Calculated properties

## epsilon-iron monosilicide [P2<sub>1</sub>3], at 8 GPa
r2SCAN meta-GGA results
lattice constant a: 4.360 Å
density: 6.726 g/cm³
mean distance to the nearest neighbour: 2.239 Å
shortest distance from Fe to its first shell of neighbours: 2.239 Å
longest distance from Fe to its first shell of neighbours: 2.675 Å
change in volume: -2.997 %
expt.: FeSi (B20, P213) at ambient pressure: a = 4.49 Å (powder, mechanically alloyed, formed alongside B2 Fe(Al,Si)); FeSi (P213) at ambient pressure: density = 6.1 g/cm³ (300 K)